Q: What does r2SCAN meta-GGA give for KRhF6 in R-3, No. 148?
A: The electron mass (in the ab plane) is 35 m_e.

Task: estimate the r2SCAN meta-GGA result for LiAgGa2Se4 in I-4, No. 82.
Answer: distance to the next valence band 0.06 eV

Task: estimate the r2SCAN meta-GGA result for Pd8Al21 in I4_1/a, No. 88.
Answer: bulk modulus 126 GPa

Q: What does r2SCAN meta-GGA give for Ta4NiRh in I422, No. 97?
A: The nearest neighbours (Ni–Rh) is 2.50 Å and the nearest neighbours (Ta–Ni) is 2.66 Å.